aqueous cleavage of the Hf-O bond of Hf(OH)3-OZr(OH)3 (a cluster model of doped or mixed HfO2) by HF with H3O⁺, 3 further explicit waters, etchant at 1 mol/L, its parts already together, a path on which the metal first binds the new group by LC-ωPBE-D3(BJ)/SMD//B3LYP-D4 (remark: this method missed its lab check; includes the metal's uptake of water; the metal may hold too few waters; forms with a further bridge, which can be much lower, were left out) -> relative Gibbs energy of the post-reaction complex (25 °C, separated reactants as zero) -173.6 kJ/mol
Ge-Ge scission by OH⁻(aq) (Ge model cluster: GeH(OH)2-GeH3), 3 further explicit waters, etchant at 1 mol/L, associative path by LC-ωPBE-D3(BJ)/SMD//B3LYP-D4 (remark: this method missed its lab check) -> relative Gibbs energy of the post-reaction complex (25 °C, separated reactants as zero) 1.9 kJ/mol
cleavage of the Si–Ge bond by aqueous F⁻ in the SiH(GeH3)(OH)-GeH3 cluster model of SiGe, 3 further explicit waters, etchant at 1 mol/L, associative path by r2SCAN-D4/SMD//B3LYP-D4 (remark: this method missed its lab check) -> relative Gibbs energy of the post-reaction complex (25 °C, separated reactants as zero) -48.6 kJ/mol
Si-Si bond cleavage in Si(OH)3-SiH3 (a cluster model of silicon) by F⁻ in aqueous solution, 6 further explicit waters, etchant at 1 mol/L, associative path by ωB97M-V/C-PCM//B3LYP-D4 (remark: this method missed its lab check) -> relative Gibbs energy of the post-reaction complex (25 °C, separated reactants as zero) -102.4 kJ/mol
the aqueous cleavage of the Si-Ge bond of Si(OSiH3)3-GeH3 (a cluster model of SiGe under its native oxide) by HF2⁻, 3 further explicit waters, etchant at 1 mol/L, associative path by r2SCAN-D4/SMD//B3LYP-D4 (remark: this method missed its lab check) -> relative Gibbs energy of the post-reaction complex (25 °C, separated reactants as zero) -93.2 kJ/mol
aqueous cleavage of the Si-N bond of Si(NH2)2F-NHSiH3 (a cluster model of silicon nitride) by H2O2 (keeping its O-O bond), 3 further explicit waters, etchant at 1 mol/L, associative path by ωB97M-V/SMD//B3LYP-D4 (remark: this method missed its lab check) -> relative Gibbs energy of the post-reaction complex (25 °C, separated reactants as zero) -31.2 kJ/mol
the aqueous cleavage of the Si-Ge bond of SiH2F-GeH3 (a cluster model of SiGe) by HF, 3 further explicit waters, etchant at 1 mol/L, associative path by r2SCAN-D4/SMD//B3LYP-D4 (remark: this method missed its lab check) -> relative Gibbs energy of the post-reaction complex (25 °C, separated reactants as zero) -70.7 kJ/mol
aqueous cleavage of the Si-N bond of Si(OSi(OH)3)(OH)2-NHSiH3 (a cluster model of nitride with silica on it) by HF2⁻, 3 further explicit waters, etchant at 1 mol/L, associative path by ωB97M-V/SMD//B3LYP-D4 (remark: this method missed its lab check) -> relative Gibbs energy of the post-reaction complex (25 °C, separated reactants as zero) -40.7 kJ/mol